DFT results

At the GGA-PBEsol level, AlGaTe5 (I-4) shows a static k value of 23.1.
At the GGA-PBEsol level, Cs3Rb2CuBi2 (R-3m) (remark: doubtful) shows a static k value of 15.4.
According to GGA-PBEsol, FrAlPo2 (C2/c) has a static k value of 10.2.
At the GGA-PBEsol level, RbK2Nb3O9 (P3m1) shows a static k value of 37.1.
According to GGA-PBEsol, Zn4SiGe3O12 (R3) has a static k value of 19.2.
According to GGA-PBEsol, Na2GaBO4 (I-4) has a static k value of 9.1.
According to r²SCAN+D3(BJ), spinel Sc2ZnO4 has a static k value of 15.1.
At the GGA-PBEsol level, GaBAl3N5 (Cm) shows a static k value of 21.1.
According to GGA-PBEsol, La2C2N4ClF (Pm) has a static k value of 13.8.
According to GGA-PBEsol, K2Li2SnTe4 (Fmm2) (remark: doubtful) has a static k value of 10.8.
At the GGA-PBEsol level, NaLiBe2P2 (P-3m1) shows a static k value of 14.3.
At the GGA-PBEsol level, Na2LaSbTe3S (Pm) shows a static k value of 26.3.
According to GGA-PBEsol, Rb3K2CuP2 (R-3m) (remark: doubtful) has a static k value of 15.5.
At the GGA-PBEsol level, BaLaNO (Pmc21) shows a static k value of 14.9.
According to GGA-PBEsol, Zn2HgS3 (Cmc21) (remark: doubtful) has a static k value of 11.6.
According to GGA-PBEsol, MgGaAlSe2Te2 (C2) has a static k value of 10.2.